Calculated properties

When Y2ScInS6 (space group R3) (at 300 K) is calculated with DFT-r2SCAN, the ω at 50% κph accumulation (100 nm grains) is 52 1/cm and the ω at 90% κph accumulation (100 nm grains) is 133 1/cm.

We ran r2SCAN + spin-orbit coupling on cubic ordered In0.875Al0.125P (space group No. 216) and found that its intrinsic Seebeck coefficient at 900 K with DOS scattering is -726 μV K⁻¹.